Simulation summary

Task: estimate the transition-state theory on rev-vdW-DF2//r²SCAN+rVV10 (no better than guessing on published processes) result for the initial uptake of isopropoxodimethylaluminium with no inhibitor on bare Cu(111) versus methylated amorphous SiO2 (SiOCH model) with 2.8 Si-CH3 per nm² and 1.4 OH per nm² (gas-phase precursor at a pressure of 10 Pa) (remark: this method missed its lab check on sticking probabilities; first steps on ideal surfaces, not a film's selectivity; one patch of a glass that a learned potential made; the limits are for a further step that takes 1 s or no time; the slab may have a lower form; this approach missed its lab check on selectivity; uptake on Cu(111) may be too high; uptake on SiOCH may be too high).
Answer: lower bound on log10 of the ratio of uptake rates, Cu(111) to SiOCH, at 250 °C -1.3, lower bound on log10 of the ratio of uptake rates, Cu(111) to SiOCH, at 350 °C -1.9, maximum log10 ratio of uptake rates, Cu(111) over SiOCH, at 250 °C (upper bound) -0.1 and maximum log10 ratio of uptake rates, Cu(111) over SiOCH, at 350 °C (upper bound) -0.4